First-principles data

| Formula | Space group | System | Functional | Remark | Result |
|---|---|---|---|---|---|
| otherwise H-terminated Si(110) | - | reaction AsH2* + H* → AsH* + H2(g) (elimination from an adsorbed fragment; the group's H leaves with the other site's H) at two bonded surface atoms (Ge-AsH2 and Ge-H), simulation cell of area 1.25 nm² | RPBE//r2SCAN+rVV10 | not checked against measurements | energy barrier 1.60 eV; largest energy rise from any state to any later state along the reaction coordinate, including product desorption 1.60 eV |
| inverse spinel zinc orthostannate | P4<sub>1</sub>22 | point defect Ru<sub>Sn</sub> | DD-RSH-CAM | - | ZPL position for hole capture by a center of charge 0 2.64 eV; lattice relaxation energy for hole capture by the 0 charge state 0.83 eV; average phonon energy for hole capture in charge state 0 72 meV; Huang–Rhys factor S (lower bound, hole capture, q = 0) 11.5; crossing-point barrier for nonradiative multiphonon hole capture by the center in charge state 0 0.99 eV; luminescence band maximum for radiative capture of a hole by the defect with charge 0 1.81 eV |
| atomic H on the W(100) surface | - | 1.2 H atoms/nm², most stable site | RPBE on rescaled rev-vdW-DF2 geometries | the same calculation in rev-vdW-DF2 missed its lab check on pure metals | dissociative adsorption energy of gaseous H<sub>2</sub> per H atom (negative for exothermic adsorption) -0.80 eV |
| initially bare Ru(10-10), after adsorbing 2.2 F per nm² | - | reaction F(g) → F(surface), 0.92 nm² cell | RPBE//r2SCAN+rVV10 | r2SCAN+rVV10 missed its lab check; not fully relaxed; r2SCAN+rVV10's magnetism here may be an artefact | mean reaction energy between zero coverage and this coverage -4.05 eV |
| AlSb (aluminum antimonide) | F-43m | point defect Si<sub>i</sub>, defect charge +2, carrier-phonon scattering not included | PBEsol (partly with r2SCAN force constants) + T-matrix and Boltzmann transport | the same calculation in r2SCAN missed its lab check on dopants that give free carriers; the defect's scattering is probably a little low | κ<sub>lat</sub>(300 K) at a defect concentration of 1×10¹⁷ cm⁻³ 40.7 W m⁻¹ K⁻¹; lattice thermal conductivity (LTC) with 1 × 10^18 defects/cm^3 at T = 300 K 40.3 W m⁻¹ K⁻¹; lattice thermal conductivity at 300 K for a defect concentration of 1 × 10¹⁹ cm⁻³ 36.5 W m⁻¹ K⁻¹; κ<sub>ph</sub> (T = 300 K, N<sub>def</sub> = 1 × 10²⁰ cm⁻³) 23.4 W m⁻¹ K⁻¹; lattice thermal conductivity (LTC) with 1 × 10^21 defects/cm^3 at T = 300 K 10.3 W m⁻¹ K⁻¹ |
| bromellite (beryllium oxide) | - | point defect Li<sub>Be</sub>, spin-polarized, total moment 2 μB at charge state +1 and 1 μB at charge state 0 | DD-r2SCAN | - | (0/+) donor level above the valence band 1.23 eV; (0/+) donor level below the conduction band 10.49 eV |
| gas-phase protolysis Ru(C2H5)Cp(CO)2 + PH3 → Ru(PH2)Cp(CO)2 + C2H6 | - | - | ωB97M-V//ωB97X-D3(BJ) | - | κ<sub>Eck</sub> at 100 °C for the highest-lying TS 1.8; κ<sub>Eck</sub> at 200 °C for the highest-lying TS 1.4; κ<sub>Eck</sub> at 300 °C for the highest-lying TS 1.3; κ<sub>Eck</sub> at 400 °C for the highest-lying TS 1.2 |
| the reaction SiH3CH3* → CH3* + SiH3* on Co/Si-terminated CoSi(100) precovered with 3.4 CO per nm² | - | 1.17 nm² cell | RPBE//rev-vdW-DF2 | the clean surface was searched harder than the layer; the clean surface's value is doubtful | transition-state destabilization relative to the clean surface, both energies referenced to the gas (positive = less stable) 0.04 eV |